crystal	space group	functional	result
Sn2CdS3	Imm2	r²SCAN+rVV10	electron mass within layers 0.52 m_e; electron density of states mass 0.33 m_e; effective density of conduction states at 300 K 4.9e+18 per cm³; distance to the next conduction band 2.35 eV; hole mass 0.60 m_e; hole mass within layers 0.45 m_e
hannayite ((NH4)2Mg3(HPO4)4·8H2O)	-	r²SCAN+rVV10	electron mass within layers 0.51 m_e; electron density of states mass 0.50 m_e; effective density of conduction states at 300 K 9e+18 per cm³; distance to the next conduction band 1.58 eV; hole mass 25 m_e; hole mass within layers 34 m_e
GdTeAt	Pmmn	r²SCAN+rVV10	electron mass within layers 1.3 m_e; electron density of states mass 2.4 m_e; effective density of conduction states at 300 K 9.4e+19 per cm³; distance to the next conduction band of its spin 0.00 eV; hole mass 0.65 m_e; hole mass within layers 0.47 m_e
NpCaBr6	C2/m	r²SCAN+rVV10	electron mass within layers 6.2 m_e; electron density of states mass 11 m_e; effective density of conduction states at 300 K 9.3e+20 per cm³; distance to the next conduction band of its spin 0.00 eV; hole mass 21 m_e; hole mass within layers 25 m_e
Ag5HgCl12	P-1	r²SCAN+rVV10	electron mass within layers 37 m_e; electron density of states mass 12 m_e; effective density of conduction states at 300 K 1.1e+21 per cm³; distance to the next conduction band of its spin 0.05 eV; hole mass 14 m_e; hole mass within layers 11 m_e
PbMn2I6	C2/m	r²SCAN+U+rVV10	electron mass within layers 0.97 m_e; electron density of states mass 2.1 m_e; effective density of conduction states at 300 K 7.7e+19 per cm³; distance to the next conduction band of its spin 0.00 eV; hole mass 1.2 m_e; hole mass within layers 1.3 m_e
thorium tritelluride (ThTe3)	P2_1/m	r²SCAN+rVV10	electron mass within layers 0.23 m_e; electron density of states mass 1.2 m_e; effective density of conduction states at 300 K 3.4e+19 per cm³; distance to the next conduction band 0.19 eV; hole mass 1.2 m_e; hole mass within layers 1.1 m_e
NpRbH2Br8	P-1	r²SCAN+rVV10	electron mass within layers 12 m_e; electron density of states mass 11 m_e; effective density of conduction states at 300 K 8.6e+20 per cm³; distance to the next conduction band of its spin 0.00 eV; hole mass 8.6 m_e; hole mass within layers 5.8 m_e
ZnPb2O2Cl2	C2/m	r²SCAN+rVV10	electron mass within layers 0.38 m_e; electron density of states mass 0.80 m_e; effective density of conduction states at 300 K 1.8e+19 per cm³; distance to the next conduction band 0.54 eV; hole mass 1.2 m_e; hole mass within layers 1.0 m_e
C2H8NNaO6P2	P-1	r²SCAN+rVV10	electron mass within layers 0.78 m_e; electron density of states mass 0.81 m_e; effective density of conduction states at 300 K 1.8e+19 per cm³; distance to the next conduction band 0.96 eV; hole mass 3.3 m_e; hole mass within layers 2.5 m_e
SnGeSe2	Pmc2_1	r²SCAN+rVV10	electron mass within layers 0.43 m_e; electron density of states mass 0.60 m_e; effective density of conduction states at 300 K 1.2e+19 per cm³; distance to the next conduction band 0.31 eV; hole mass 0.53 m_e; hole mass within layers 0.49 m_e
MnBrF	P2_1/m	r²SCAN+U+rVV10	electron mass within layers 0.42 m_e; electron density of states mass 0.41 m_e; effective density of conduction states at 300 K 6.7e+18 per cm³; distance to the next conduction band of its spin 0.59 eV; hole mass 1.4 m_e; hole mass within layers 0.96 m_e
PO2	P21/m	r²SCAN+rVV10	electron mass within layers 1.5 m_e; electron density of states mass 6.7 m_e; effective density of conduction states at 300 K 4.4e+20 per cm³; distance to the next conduction band 0.00 eV; hole mass 1.2 m_e; hole mass within layers 1.1 m_e
NiPuBr6	C2/m	r²SCAN+U+rVV10	electron mass within layers 11 m_e; electron density of states mass 14 m_e; effective density of conduction states at 300 K 1.4e+21 per cm³; distance to the next conduction band of its spin 0.16 eV; hole mass 3.2 m_e; hole mass within layers 2.4 m_e
WFeCl5	C2/c	r²SCAN+U+rVV10	electron mass within layers 44 m_e; electron density of states mass 18 m_e; effective density of conduction states at 300 K 1.9e+21 per cm³; distance to the next conduction band of its spin 0.00 eV; distance to the conduction bottom of the other spin 0.01 eV; hole mass 4.0 m_e
FeCl2	C2/m	r²SCAN+U+rVV10	electron mass within layers 1.5 m_e; electron density of states mass 3.8 m_e; effective density of conduction states at 300 K 1.9e+20 per cm³; distance to the next conduction band of its spin 0.93 eV; hole mass 6.9 m_e; hole mass within layers 4.7 m_e
Ca2HgBr6	C2/m	r²SCAN+rVV10	electron mass within layers 0.46 m_e; electron density of states mass 0.45 m_e; effective density of conduction states at 300 K 7.6e+18 per cm³; distance to the next conduction band 2.67 eV; hole mass 1.6 m_e; hole mass within layers 1.8 m_e
AgH3F6	P-1	r²SCAN+rVV10	electron mass within layers 2.4 m_e; electron density of states mass 6.8 m_e; effective density of conduction states at 300 K 4.4e+20 per cm³; distance to the next conduction band 0.89 eV; hole mass 4.5 m_e; hole mass within layers 3.0 m_e
VCdBr4	C2/m	r²SCAN+U+rVV10	electron mass within layers 0.34 m_e; electron density of states mass 0.37 m_e; effective density of conduction states at 300 K 5.7e+18 per cm³; distance to the next conduction band of its spin 0.85 eV; hole mass 14 m_e; hole mass within layers 11 m_e
NbSn2Cl8	C2/m	r²SCAN+rVV10	electron mass within layers 3.5 m_e; electron density of states mass 3.1 m_e; effective density of conduction states at 300 K 1.4e+20 per cm³; distance to the next conduction band of its spin 0.07 eV; hole mass 2.0 m_e; hole mass within layers 1.9 m_e
WO(SO4)2	P21/c	r²SCAN+rVV10	electron mass within layers 9.8 m_e; electron density of states mass 11 m_e; effective density of conduction states at 300 K 9.4e+20 per cm³; distance to the next conduction band 0.00 eV; hole mass 27 m_e; hole mass within layers 33 m_e
MnN2F2	C2/m	r²SCAN+rVV10	electron mass within layers 2.0 m_e; electron density of states mass 5.2 m_e; effective density of conduction states at 300 K 2.9e+20 per cm³; distance to the next conduction band of its spin 0.74 eV; distance to the conduction bottom of the other spin 0.01 eV; hole mass 4.6 m_e
β-germanium diselenide	P2_1/c	r²SCAN+rVV10	electron mass within layers 0.65 m_e; electron density of states mass 1.2 m_e; effective density of conduction states at 300 K 3.4e+19 per cm³; distance to the next conduction band 0.00 eV; hole mass 1.7 m_e; hole mass within layers 1.2 m_e
PaSBr3	C2/m	r²SCAN+rVV10	electron mass within layers 17 m_e; electron density of states mass 28 m_e; effective density of conduction states at 300 K 3.7e+21 per cm³; distance to the next conduction band 0.00 eV; hole mass 2.2 m_e; hole mass within layers 1.6 m_e
Sr(H2PO2)2	C2/c	r²SCAN+rVV10	electron mass within layers 1.6 m_e; electron density of states mass 3.0 m_e; effective density of conduction states at 300 K 1.3e+20 per cm³; distance to the next conduction band 0.00 eV; hole mass 3.6 m_e; hole mass within layers 3.5 m_e
indium(I) chloride (InCl)	Cmcm	r²SCAN+rVV10	electron mass within layers 0.37 m_e; electron density of states mass 0.64 m_e; effective density of conduction states at 300 K 1.3e+19 per cm³; distance to the next conduction band 1.11 eV; hole mass 0.36 m_e; hole mass within layers 0.26 m_e
Ac2CdCl8	C2/m	r²SCAN+rVV10	electron mass within layers 0.78 m_e; electron density of states mass 1.0 m_e; effective density of conduction states at 300 K 2.7e+19 per cm³; distance to the next conduction band 0.60 eV; hole mass 5.4 m_e; hole mass within layers 4.4 m_e
AuTlBr6	P-1	r²SCAN+rVV10	electron mass within layers 1.1 m_e; electron density of states mass 2.4 m_e; effective density of conduction states at 300 K 9.5e+19 per cm³; distance to the next conduction band 0.59 eV; hole mass 3.4 m_e; hole mass within layers 2.7 m_e
thallium(III) bromide (TlBr3)	C2/m	r²SCAN+rVV10	electron mass within layers 0.71 m_e; electron density of states mass 0.64 m_e; effective density of conduction states at 300 K 1.3e+19 per cm³; distance to the next conduction band 0.43 eV; hole mass 2.3 m_e; hole mass within layers 3.5 m_e
DySBr	Pmmn	r²SCAN+rVV10	electron mass within layers 0.70 m_e; electron density of states mass 0.87 m_e; effective density of conduction states at 300 K 2e+19 per cm³; distance to the next conduction band 0.37 eV; hole mass 0.54 m_e; hole mass within layers 0.36 m_e
V2O5H3	Cm	r²SCAN+U+rVV10	electron mass within layers 5.4 m_e; electron density of states mass 11 m_e; effective density of conduction states at 300 K 9e+20 per cm³; distance to the next conduction band of its spin 0.12 eV; hole mass 6.7 m_e; hole mass within layers 8.8 m_e
HgSb2Se2Cl2	C2/m	r²SCAN+rVV10	electron mass within layers 0.14 m_e; electron density of states mass 0.36 m_e; effective density of conduction states at 300 K 5.5e+18 per cm³; distance to the next conduction band 1.30 eV; hole mass 0.39 m_e; hole mass within layers 0.33 m_e